When the initial uptake of MoCl5 after the inhibitor (tert-butyl)(dimethylamino)dimethylsilane (100 Pa; a full layer wherever it stays) on bare TiN(100) versus amorphous SiO2 with 4.1 OH per nm² (precursor at 10 Pa) is calculated with transition-state theory on rev-vdW-DF2//r²SCAN+rVV10 (no better than guessing on published processes) (remark: this method missed its lab check on sticking probabilities; first steps on ideal surfaces, not a film's selectivity; one patch of a glass that a learned potential made; the slab has a lower form; this approach missed its lab check on selectivity), the log₁₀ of the uptake selectivity ratio, TiN(100) over SiO2, at 250 °C is 14.0.